{"compound": "V3Ti2C4", "space_group": "C2/m, #12", "system": "at a pressure of 12 GPa", "method": "r2SCAN", "a [Å]": 9.649, "lattice parameter b [Å]": 2.915, "length of lattice vector c [Å]": 7.149, "crystallographic density D_x [g/cm3]": 5.584, "mean NN distance [Å]": 2.003, "shortest C–X distance (X in the first shell) [Å]": 1.956}
{"compound": "Sr2SiF8", "space_group": "C2/m, #12", "method": "r2SCAN", "a [Å]": 9.675, "lattice parameter b [Å]": 7.338, "length of lattice vector c [Å]": 4.643, "crystallographic density D_x [g/cm3]": 3.800, "mean NN distance [Å]": 1.945, "β (conventional cell) [degrees]": 109.6}
{"compound": "Ba2Tl2O5", "space_group": "Ima2", "system": "+1.2% biaxial strain in the (001) plane", "method": "r2SCAN", "a [Å]": 17.41, "lattice parameter b [Å]": 6.359, "length of lattice vector c [Å]": 6.000, "crystallographic density D_x [g/cm3]": 7.633, "mean NN distance [Å]": 2.277, "shortest Ba–X distance (X in the first shell) [Å]": 2.665}
{"compound": "ZrLaAs", "space_group": "P4/nmm, #129", "method": "r2SCAN", "a [Å]": 4.238, "length of lattice vector c [Å]": 8.324, "crystallographic density D_x [g/cm3]": 6.777, "mean NN distance [Å]": 2.984}
{"compound": "ordered WS1.25Se0.75", "space_group": "P3m1, #156", "method": "rVV10", "a [Å]": 3.263, "length of lattice vector c [Å]": 25.50, "crystallographic density D_x [g/cm3]": 7.999, "mean NN distance [Å]": 2.486}
{"compound": "SrCaSb", "space_group": "I4/mmm", "method": "r2SCAN", "a [Å]": 4.892, "length of lattice vector c [Å]": 17.34, "crystallographic density D_x [g/cm3]": 3.993, "mean NN distance [Å]": 3.351, "mean separation ⟨d⟩ between strontium and its 13 closest neighbors [Å]": 3.882}
{"compound": "tetragonal BaO2", "space_group": "I4/mmm, #139", "method": "HSE06", "a [Å]": 3.804, "length of lattice vector c [Å]": 6.857, "crystallographic density D_x [g/cm3]": 5.666, "mean NN distance [Å]": 1.877, "shortest Ba–X distance (X in the first shell) [Å]": 2.695, "longest Ba–neighbour distance in the first coordination sphere [Å]": 2.789, "expt.": "a = 5.351 Å (tetragonal), density 5.43 g/cm³ (tetragonal)"}
{"compound": "BaPdZnIn", "space_group": "R3m", "method": "r2SCAN", "a [Å]": 4.533, "length of lattice vector c [Å]": 18.13, "crystallographic density D_x [g/cm3]": 6.546, "mean NN distance [Å]": 2.886}
{"compound": "Ga5InSb6", "space_group": "R3, #146", "system": "-2% (0001) biaxial strain", "method": "r2SCAN", "a [Å]": 7.418, "length of lattice vector c [Å]": 21.79, "crystallographic density D_x [g/cm3]": 5.727, "mean NN distance [Å]": 2.633, "shortest In–X distance (X in the first shell) [Å]": 2.769, "longest In–neighbour distance in the first coordination sphere [Å]": 2.794}
{"compound": "Al2AgLiSe3Te", "space_group": "P1, #1", "method": "r2SCAN", "a [Å]": 5.992, "lattice parameter b [Å]": 6.119, "length of lattice vector c [Å]": 6.935, "crystallographic density D_x [g/cm3]": 4.354, "mean NN distance [Å]": 2.481}
{"compound": "Ir3V", "space_group": "Pm-3m, #221", "method": "r2SCAN", "a [Å]": 3.810, "crystallographic density D_x [g/cm3]": 18.85, "mean NN distance [Å]": 2.694, "mean separation ⟨d⟩ between iridium and its 12 closest neighbors [Å]": 2.694, "expt.": "a = 3.812 Å (L1_2)"}
{"compound": "Ni2PtFe", "space_group": "F222, #22", "method": "r2SCAN", "a [Å]": 5.186, "lattice parameter b [Å]": 5.187, "length of lattice vector c [Å]": 7.284, "crystallographic density D_x [g/cm3]": 12.49, "mean NN distance [Å]": 2.584, "mean separation ⟨d⟩ between iron and its 12 closest neighbors [Å]": 2.587}
{"compound": "Mg5CaP4", "space_group": "P-3m1, #164", "system": "+2.4% (0001) biaxial strain", "method": "r2SCAN", "a [Å]": 4.288, "length of lattice vector c [Å]": 13.31, "crystallographic density D_x [g/cm3]": 2.237, "mean NN distance [Å]": 2.662, "shortest Ca–X distance (X in the first shell) [Å]": 3.032, "longest Ca–neighbour distance in the first coordination sphere [Å]": 3.032}
{"compound": "BaFrF3", "space_group": "R3c, #161", "method": "HSE06", "a [Å]": 7.161, "length of lattice vector c [Å]": 17.39, "crystallographic density D_x [g/cm3]": 5.384, "mean NN distance [Å]": 2.674}
{"compound": "MoZnInF6", "space_group": "P312", "method": "HSE06", "a [Å]": 5.529, "length of lattice vector c [Å]": 6.009, "crystallographic density D_x [g/cm3]": 4.073, "mean NN distance [Å]": 2.141}
{"compound": "ordered AlP0.4As0.2Sb0.4", "space_group": "R3m, #160", "method": "r2SCAN", "a [Å]": 4.094, "length of lattice vector c [Å]": 50.37, "crystallographic density D_x [g/cm3]": 3.511, "mean NN distance [Å]": 2.464}